Computed values

Formula, Space group, System, Theory, Remark, Result
TiFe3Cd2, P4/mmm, on the lattice of TiFe3Al2, PBEsol+DMFT, -, highest long-lived on-site d-electron moment in the paramagnetic (PM) phase 1.453 μ_B; largest instantaneous d-shell moment m_inst 2.071 μ_B; quasiparticle mass renormalisation 2.441
Ge2Ga2S5, P-3m1, -2.4% biaxial strain in the (0001) plane, rev-vdW-DF2, -, cell volume per atom 19 Å³ per atom
CaTiN2O8, C2/m, -, DFT (PBEsol), -, formation enthalpy -1.3 eV/atom
Cd2 Hg2 S1 Se3, R3m, -, Stillinger-Weber (force field), -, lowest zone-center optical phonon frequency (negative if imaginary) 37.68 cm-1
As2 Cd1 Sn2, R-3m, -, revTPSS, doubtful: it includes the strain energy of another functional's geometry, formation enthalpy -0.1 eV/atom
4H-GeC, P6_3mc, uniaxial strain ∥ [0001]: -3%, hybrid DFT (HSE06), -, calculated VBM–CBM gap 2.8 eV
Bi5SbS4Te5, P3m1, -, GAM, -, calculated VBM–CBM gap 0.2 eV
Co1 Mo2 Ru7, P3m1, -, PET-OMat-S (machine-learned potential), -, G_Hill 128.9 GPa; modulus of elasticity (Hill average) 332.1 GPa; C11 433.9 GPa; C12 184.8 GPa; C13 159.5 GPa; C33 478.1 GPa
O6 Se1 Sr1 Zr1, P312, -, PET-OMat-S (machine-learned potential), without LO-TO splitting, maximum zone-center phonon frequency (no LO-TO splitting) 656 cm-1
Cd1 Mn1 Se2, R3m, -, rSCAN, not the ground state, maximum site-projected spin moment 4.445 μ_B
Mo1 O12 W3, Pmmm, biaxially strained by -0.8% in the (010) plane, DFT (r2SCAN), -, maximum first-shell bond length around tungsten 1.903 Å; ε_zz (z normal to the (010) plane) 0.623 %
Co1 Ru2 W1, Pmm2, in the NbRu2Co lattice, hybrid DFT (HSE06), -, calculated VBM–CBM gap 0.0 eV
La3 Nb1 O7, Pnma, -, r2SCAN+SOC, doubtful, electron band mass 1.60 m0
Cd1 Cs1 Ga1 P2, C2/m, -, DFT (r2SCAN), -, avg. NN distance at the Ga site (6 neighbors) 2.682 Å
Co3 Fe2 V2, R3m, in the Mn2Fe2Co3 lattice, DFT (PBEsol), -, mean nearest-neighbour distance 2.408 Å; avg. NN distance at the V site (12 neighbors) 2.513 Å
CuHg2GaSe4, Ama2, -, DFT (LDA), doubtful: it includes the strain energy of another functional's geometry, energy per atom referenced to the I-4 atomic arrangement 10.92 meV atom⁻¹